Computed values

## Cd$_{2}$PtY$_{3}$ [P$\bar{3}$m1, No. 164]
SevenNet-0 (machine-learned potential) results
c$_{44}$: 13.41 GPa
VRH Poisson's ratio: 0.426
aggregate compressional wave velocity V$_{P}$: 3.423 km/s
S-wave velocity of the polycrystalline material: 1.226 km/s
Debye temperature from elastic constants: 142.8 K

## Ta$_{2}$V$_{3}$W [R$\bar{3}$m, No. 166], +2% equibiaxial strain in (11$\bar{2}$0), other strain components zero
DFT-r2SCAN results
average distance from each atom to its closest neighbor: 2.703 Å
d$_{min}$(Ta–first shell): 2.993 Å
maximum first-shell bond length around tantalum: 3.180 Å